Calculated properties

(001) surface of tetragonal (P42/nmc) HfO2, indexed on the primitive cell, bare, lowest termination found by r²SCAN+rVV10 (remark: not checked against measurements) => surface energy 1.78 J/m²
the (010) surface of monoclinic (P21/c) ZrO2, with water at a chemical potential of -1.5 eV from a free molecule's energy at 0 K, lowest termination found by r²SCAN+rVV10 (remark: not checked against measurements) => surface energy 1.62 J/m², water coverage 0 H2O per nm²